| compound | system | method | remark | most-stable-site segregation energy, bulk CoSi2 same-site reference, negative when bound [eV] |
|---|---|---|---|---|
| tin on the Co sublattice at the Σ11 (113)[1-10] symmetric tilt grain boundary in fluorite CoSi2 | 1.07 solute atoms/nm² | DFT (r2SCAN) | not checked against measurements | -0.96 |